{"compound": "PdZnRb2F6", "space_group": "I4/m", "method": "r2SCAN+rVV10", "energy relative to competing phases [meV/atom]": 50}
{"compound": "MnKO2", "space_group": "Pmc21", "method": "r2SCAN+U+rVV10", "energy relative to competing phases [meV/atom]": 8}
{"compound": "MnFeO3", "space_group": "C2", "method": "r2SCAN+U", "energy relative to competing phases [meV/atom]": 41}
{"compound": "NiCuO2", "space_group": "I41/amd", "method": "r2SCAN", "energy relative to competing phases [meV/atom]": 29}
{"compound": "ScSr2KSe4", "space_group": "Cmmm", "method": "r2SCAN", "energy relative to competing phases [meV/atom]": 34}
{"compound": "CoCsO2", "space_group": "C2/c", "method": "r2SCAN+U", "energy relative to competing phases [meV/atom]": 31}
{"compound": "LiRhSe2", "space_group": "R3m", "method": "r2SCAN", "energy relative to competing phases [meV/atom]": 39}
{"compound": "CuNiBO3F", "space_group": "Pc", "method": "r2SCAN+U", "energy relative to competing phases [meV/atom]": 71}